Simulation summary

PBE0-D3(BJ)/SMD//B3LYP-D4 gives the acidic hydrolysis of the Si-Si bond of Si(SiH₃)₂F-SiH₃ (Si cluster model) by H₃O⁺(aq) (extra explicit waters: 3, etchant: 1 M, mechanism: associative) (remark: this method missed its lab check; probably too high, as the hydronium must stay beside the bond) a Gibbs free energy of the reactant complex relative to the separated reactants at 25 °C of 33.3 kJ mol⁻¹, a ΔG(25 °C) for separated reactants → TS2 (2 H transfers accompanying Si–Si cleavage) of 163.7 kJ mol⁻¹ and a ΔGPC relative to isolated reactants (T = 25 °C) of -28.8 kJ mol⁻¹.